| compound | symmetry | case | theory | remark | net magnetic moment μ [μB/atom] |
|---|---|---|---|---|---|
| Sr2SbVO6 | Pm, No. 6 | under uniaxial strain of -1% in the [100] direction | GGA-PBE | doubtful: the k-mesh, or the interpolation on it, may be too coarse | 0.07 |